Computed values

At the transition-state theory on RPBE with r2SCAN+rVV10's prefactor level, a single N adatom on Ta(100) (remark: the same calculation in r2SCAN+rVV10 missed its lab check on barriers) shows a site-to-site jump frequency per path along the easiest direction at 25 °C of 4.5e-10 s⁻¹, a site-to-site jump frequency per path along the easiest direction at 100 °C of 1.4e-05 s⁻¹, a site-to-site jump frequency per path along the easiest direction at 250 °C of 1.8 s⁻¹ and a site-to-site jump frequency per path along the easiest direction at 400 °C of 1200 s⁻¹.
At the transition-state theory on PBEsol with r2SCAN+rVV10's prefactor level, a lone Mo adatom on the Pd-alloyed Al(111) surface, with Pd in 25% of top-layer sites (remark: not checked against measurements; the adatom is partly embedded, or the surface buckles under it; functionals disagree on its spin; the added element's arrangement is assumed) shows a site-to-site jump frequency per path along the easiest direction at 25 °C of 8.8e-12 s⁻¹, a site-to-site jump frequency per path along the easiest direction at 100 °C of 5.3e-07 s⁻¹, a site-to-site jump frequency per path along the easiest direction at 250 °C of 0.15 s⁻¹ and a site-to-site jump frequency per path along the easiest direction at 400 °C of 160 s⁻¹.
According to transition-state theory on rev-vdW-DF2 with r2SCAN+rVV10's prefactor, an individual Ag adatom on a bare ($\bar{1}$11)-oriented monoclinic HfO$_{2}$ substrate (remark: the same calculation in r2SCAN+rVV10 missed its lab check on barriers) has a site-to-site jump frequency per path along the easiest direction at 25 °C of 1.2e+08 s⁻¹, a site-to-site jump frequency per path along the easiest direction at 100 °C of 8.5e+08 s⁻¹, a site-to-site jump frequency per path along the easiest direction at 250 °C of 8.2e+09 s⁻¹ and a site-to-site jump frequency per path along the easiest direction at 400 °C of 2.9e+10 s⁻¹.
According to transition-state theory on r2SCAN+rVV10, a single Ag adatom on graphene under 3% of biaxial tension (remark: this method missed its lab check on barriers; the prefactor is assumed, and may be tenfold off; only a scale, as the barrier is under 3 kT) has a site-to-site jump frequency per path along the easiest direction at 25 °C of 4.7e+12 s⁻¹, a site-to-site jump frequency per path along the easiest direction at 100 °C of 6.3e+12 s⁻¹, a site-to-site jump frequency per path along the easiest direction at 250 °C of 9.3e+12 s⁻¹ and a site-to-site jump frequency per path along the easiest direction at 400 °C of 1.2e+13 s⁻¹.
According to transition-state theory on RPBE, a single Mn adatom on Ni(111) under 1.5% of biaxial tension (remark: not checked against measurements; only a scale, as the barrier is under 3 kT) has a site-to-site jump frequency per path along the easiest direction at 25 °C of 1.4e+11 s⁻¹, a site-to-site jump frequency per path along the easiest direction at 100 °C of 2.4e+11 s⁻¹, a site-to-site jump frequency per path along the easiest direction at 250 °C of 4.3e+11 s⁻¹ and a site-to-site jump frequency per path along the easiest direction at 400 °C of 5.9e+11 s⁻¹.
At the transition-state theory on PBEsol with r2SCAN+rVV10's prefactor level, a single Co adatom on Ir(111) under 3% of biaxial compression (remark: not checked against measurements) shows a site-to-site jump frequency per path along the easiest direction at 25 °C of 1e+09 s⁻¹, a site-to-site jump frequency per path along the easiest direction at 100 °C of 4.7e+09 s⁻¹, a site-to-site jump frequency per path along the easiest direction at 250 °C of 2.7e+10 s⁻¹ and a site-to-site jump frequency per path along the easiest direction at 400 °C of 7.1e+10 s⁻¹.
According to transition-state theory on PBEsol with r2SCAN+rVV10's prefactor, one adsorbed Na atom on an Cu(110) substrate (remark: the same calculation in r2SCAN+rVV10 missed its lab check on barriers; only a scale, as the barrier is under 3 kT) has a site-to-site jump frequency per path along the easiest direction at 25 °C of 1.8e+11 s⁻¹, a site-to-site jump frequency per path along the easiest direction at 100 °C of 2.8e+11 s⁻¹, a site-to-site jump frequency per path along the easiest direction at 250 °C of 4.5e+11 s⁻¹ and a site-to-site jump frequency per path along the easiest direction at 400 °C of 5.9e+11 s⁻¹.
According to transition-state theory on HSE06//r2SCAN+rVV10 with r2SCAN+rVV10's prefactor, an isolated germanium adatom supported on monolayer hexagonal BN (remark: the same calculation in r2SCAN+rVV10 missed its lab check on barriers) has a site-to-site jump frequency per path along the easiest direction at 25 °C of 9e+07 s⁻¹, a site-to-site jump frequency per path along the easiest direction at 100 °C of 8.2e+08 s⁻¹, a site-to-site jump frequency per path along the easiest direction at 250 °C of 1e+10 s⁻¹ and a site-to-site jump frequency per path along the easiest direction at 400 °C of 4.2e+10 s⁻¹.
At the transition-state theory on RPBE with PBEsol's prefactor level, one Mn adatom on strained Pt(111) (ε$_{xx}$ = ε$_{yy}$ = +1.5%) (remark: not checked against measurements; only a scale, as the barrier is under 3 kT) shows a site-to-site jump frequency per path along the easiest direction at 400 °C of 2.5e+11 s⁻¹.
According to transition-state theory on r2SCAN+rVV10, a lone W adatom on the Pd-alloyed Ru(0001) surface, with Pd in 25% of top-layer sites (remark: not checked against measurements; the added element's arrangement is assumed) has a site-to-site jump frequency per path along the easiest direction at 25 °C of 3.7e-18 s⁻¹, a site-to-site jump frequency per path along the easiest direction at 100 °C of 3.6e-12 s⁻¹, a site-to-site jump frequency per path along the easiest direction at 250 °C of 2.4e-05 s⁻¹ and a site-to-site jump frequency per path along the easiest direction at 400 °C of 0.15 s⁻¹.
At the transition-state theory on r2SCAN+rVV10 level, one adsorbed Fe atom on an Re(0001) substrate (remark: this method missed its lab check on barriers) shows a site-to-site jump frequency per path along the easiest direction at 25 °C of 9.8e+08 s⁻¹, a site-to-site jump frequency per path along the easiest direction at 100 °C of 4.8e+09 s⁻¹, a site-to-site jump frequency per path along the easiest direction at 250 °C of 2.9e+10 s⁻¹ and a site-to-site jump frequency per path along the easiest direction at 400 °C of 8e+10 s⁻¹.
At the transition-state theory on PBEsol with r2SCAN+rVV10's prefactor level, one Ni adatom on strained Au(111) (ε$_{xx}$ = ε$_{yy}$ = +1.5%) (remark: not checked against measurements) shows a site-to-site jump frequency per path along the easiest direction at 25 °C of 7.3e+09 s⁻¹, a site-to-site jump frequency per path along the easiest direction at 100 °C of 2.6e+10 s⁻¹ and a site-to-site jump frequency per path along the easiest direction at 250 °C of 1.1e+11 s⁻¹.
According to transition-state theory on r2SCAN+rVV10, an isolated Ru adatom on monolayer WS$_{2}$ under 1.5% biaxial tensile strain (remark: this method missed its lab check on barriers) has a site-to-site jump frequency per path along the easiest direction at 25 °C of 4.4e-05 s⁻¹, a site-to-site jump frequency per path along the easiest direction at 100 °C of 0.16 s⁻¹, a site-to-site jump frequency per path along the easiest direction at 250 °C of 1900 s⁻¹ and a site-to-site jump frequency per path along the easiest direction at 400 °C of 350000 s⁻¹.
At the transition-state theory on r2SCAN+rVV10 level, a single aluminum adatom on 4H-SiC(0001) bearing one H on each top Si atom (remark: this method missed its lab check on barriers; may depend on the cell and k-mesh; the prefactor is assumed, and may be tenfold off; only a scale, as the barrier is under 3 kT) shows a site-to-site jump frequency per path along the easiest direction at 25 °C of 2.5e+12 s⁻¹, a site-to-site jump frequency per path along the easiest direction at 100 °C of 3.8e+12 s⁻¹, a site-to-site jump frequency per path along the easiest direction at 250 °C of 6.5e+12 s⁻¹ and a site-to-site jump frequency per path along the easiest direction at 400 °C of 9.4e+12 s⁻¹.
According to transition-state theory on r2SCAN+rVV10 with PBEsol's prefactor, an adsorbed Ru monomer on a pseudomorphic Co double layer on Rh(111) (remark: not checked against measurements; the search for paths was incomplete; a lower site may have been missed; it's partly embedded in the top layer; functionals disagree on its spin; the added element's arrangement is assumed) has a site-to-site jump frequency per path along the easiest direction at 25 °C of 910000 s⁻¹, a site-to-site jump frequency per path along the easiest direction at 100 °C of 1.9e+07 s⁻¹, a site-to-site jump frequency per path along the easiest direction at 250 °C of 6.4e+08 s⁻¹ and a site-to-site jump frequency per path along the easiest direction at 400 °C of 4.4e+09 s⁻¹.
At the transition-state theory on PBEsol with r2SCAN+rVV10's prefactor level, an adsorbed Pd monomer on two Pd monolayers grown pseudomorphically on Mo(110) (remark: not checked against measurements; the adatom is partly embedded, or the surface buckles under it; probably depends on the cell's size; the added element's arrangement is assumed) shows a site-to-site jump frequency per path along the easiest direction at 25 °C of 3700 s⁻¹, a site-to-site jump frequency per path along the easiest direction at 100 °C of 220000 s⁻¹, a site-to-site jump frequency per path along the easiest direction at 250 °C of 2.4e+07 s⁻¹ and a site-to-site jump frequency per path along the easiest direction at 400 °C of 3.3e+08 s⁻¹.
According to transition-state theory on rev-vdW-DF2 with r2SCAN+rVV10's prefactor, a single lead adatom on the chlorine-terminated (111) surface of silicon (one chlorine atom per top-layer atom) (remark: the same calculation in r2SCAN+rVV10 missed its lab check on barriers) has a site-to-site jump frequency per path along the easiest direction at 25 °C of 5.5e+06 s⁻¹, a site-to-site jump frequency per path along the easiest direction at 100 °C of 7.6e+07 s⁻¹, a site-to-site jump frequency per path along the easiest direction at 250 °C of 1.5e+09 s⁻¹ and a site-to-site jump frequency per path along the easiest direction at 400 °C of 7.8e+09 s⁻¹.
According to transition-state theory on PBEsol with r2SCAN+rVV10's prefactor, an individual zirconium adatom on the surface of monolayer 1T-HfS$_{2}$ (remark: the same calculation in r2SCAN+rVV10 missed its lab check on barriers) has a site-to-site jump frequency per path along the easiest direction at 25 °C of 2.7e-06 s⁻¹, a site-to-site jump frequency per path along the easiest direction at 100 °C of 0.012 s⁻¹, a site-to-site jump frequency per path along the easiest direction at 250 °C of 180 s⁻¹ and a site-to-site jump frequency per path along the easiest direction at 400 °C of 37000 s⁻¹.
At the transition-state theory on r2SCAN+rVV10 with rev-vdW-DF2's prefactor level, a single Na adatom on bare tetragonal W2N(001), of the β-Mo2N type (remark: this method missed its lab check on barriers; the slab's magnetism may be an artefact; the surface is metastable, as it has a lower form) shows a site-to-site jump frequency per path along the easiest direction at 25 °C of 1.5e+09 s⁻¹, a site-to-site jump frequency per path along the easiest direction at 100 °C of 6.6e+09 s⁻¹, a site-to-site jump frequency per path along the easiest direction at 250 °C of 3.5e+10 s⁻¹ and a site-to-site jump frequency per path along the easiest direction at 400 °C of 8.9e+10 s⁻¹.
According to transition-state theory on r2SCAN+rVV10, a single H adatom on bare W-terminated WC(0001) (remark: this method missed its lab check on barriers) has a site-to-site jump frequency per path along the easiest direction at 25 °C of 1.4e+07 s⁻¹, a site-to-site jump frequency per path along the easiest direction at 100 °C of 2.4e+08 s⁻¹, a site-to-site jump frequency per path along the easiest direction at 250 °C of 6.1e+09 s⁻¹ and a site-to-site jump frequency per path along the easiest direction at 400 °C of 3.8e+10 s⁻¹.